Calculated properties

r²SCAN gives Hg substituting for Ga (4-fold site) in Ca2TaIr4Ga3 [C222] (1 in 9) a substitution energy E_sub of 2.1 eV.
MACE-MPA-0 (machine-learned potential) gives SrCaHgAs2 [Cmc21] a cell volume per atom of 27 Å³/atom.
PBEsol predicts that chalcopyrite cadmium silicon diphosphide has a B_0 of 83 GPa. In experiments on it, the bulk modulus is 97 GPa (chalcopyrite).
r²SCAN predicts that neutral Ni on the Si site in dinickel silicide [No. 59] (36-atom cell) has a N(E) within ~0.4 eV of E_F of 0.624 states/eV per atom.
r²SCAN predicts that Ti on the Ag site in chalcopyrite silver aluminum disulfide (1 in 10) has a lattice parameter along the a axis of 5.725 Å, a c-axis length of 10.35 Å, a ⟨d⟩ from the doped site to its 4 NNs of 2.511 Å and a relative change in volume per atom of -0.150 %.
OFR2 predicts that Al5N2PSb2 [No. 44] has a calculated band gap of 0.0 eV.
PBEsol gives neutral Si on the Ge site in Sn2GeSi [No. 122] (32-atom cell, from the pure elements) a formation energy of 0.2 eV.
PBEsol+DMFT predicts that Mn2Fe5Al [I4/mmm] has a highest long-lived on-site d-electron moment in the paramagnetic (PM) phase of 2.256 μB and a largest unscreened (instantaneous) d-shell local moment of 2.562 μB.
HSE06 predicts that the (11-20) surface plane of Co5Fe3 [No. 156] (3.7 Å film) (remark: doubtful: it includes the strain energy of another functional's geometry) has a surface energy per unit area of 1.3 J m-2.
r2SCAN+SOC gives a neutral Ir vacancy in Mo6IrCu [Pm-3] (32-atom cell) a N(E) within ~0.4 eV of E_F of 0.885 states/eV per atom.
r2SCAN0 predicts that Sb on the Te site in TlKTe2 [No. 140] (1 in 16) (remark: doubtful) has a calculated maximum gap around the Fermi energy of 1.557 eV and a calculated occupied-unoccupied gap of 1.557 eV.
HSE12s+SOC gives GaZrSc2N [No. 123] a N(E) within ~0.4 eV of E_F of 0.439 states/eV per atom.
r2SCAN+rVV10 predicts that a two-dimensional crystal of CdV2Cl6 [No. 12] (1 layer) (remark: not the ground state) has a cleavage energy of 0.2 J m-2.
HISS predicts that BiKTe2 [No. 166] has a calculated minimum direct energy gap of 2.075 eV.
HLE17 gives Zn on the Si site in delta-Al3FeSi2 [No. 60] (1 in 8) (remark: doubtful: the average over energy may be far from the value at the Fermi level itself, and can even change the other way) a N(E) within ~0.4 eV of E_F of 0.289 states/eV per atom.
r²SCAN gives a neutral Yb vacancy in LaYbO3 [Pnma] (40-atom cell) a N(E) within ~0.4 eV of E_F of 0.805 states/eV per atom.
MACE-MPA-0 (machine-learned potential) gives Zr substituting for Ti (7-fold site) in Ti5Te4 [I4/m] (1 in 15) a substitution energy E_sub of -0.2 eV.
HSE06 predicts that the (10-10) surface of Mg2Si [P-62m] (12.2 Å film) (remark: doubtful: it includes the strain energy of another functional's geometry) has a surface energy per unit area of 0.9 J m-2.
EAM (force field) gives the (110) surface of Ti5Mo [P-1] (7.9 Å film) a surface energy per unit area of 1.6 J m-2.
HSE06 gives the (100) surface of MgZn2SSe2 [Imm2] (9.9 Å film) an EA of 3.3 eV.
LDA gives the (100) surface plane of GaZn8Ag2 [No. 12] (6.7 Å film) a N(E) within ~0.2 eV of E_F of 0.265 states/eV per atom.
HSE06 predicts that Br substituting for Te (next to 3 Hg and 1 Zn) in Hg2Zn2S3Te [Pm] (1 in 4) has a calculated maximum gap around the Fermi energy of 0.806 eV and a calculated occupied-unoccupied gap of 0.000 eV.
HSE06 predicts that Hf3Ti2Ge3 [P63/mcm] has a N(E) within ~0.4 eV of E_F of 0.378 states/eV per atom.
HSE06 predicts that the (010) surface plane of Ti2Zr3N5 [No. 71] (4.4 Å film) (remark: doubtful: it includes the strain energy of another functional's geometry) has a surface energy per unit area of 1.5 J m-2.